Calculated properties

When a two-dimensional structure of WSe<sub>2</sub> is calculated with GGA-PBEsol, the electron affinity is 3.5 eV. We ran GGA-PBEsol on a two-dimensional structure of AgBiCl<sub>4</sub> and found that its electron affinity is 4.6 eV. When a sheet of PbBi2Te4 is calculated with WC, the electron affinity is 4.5 eV. We ran GGA-PBEsol on a two-dimensional structure of BiInSb<sub>4</sub>Te<sub>9</sub> (+1.6% in-plane biaxial strain) (remark: doubtful) and found that its electron affinity is 4.6 eV.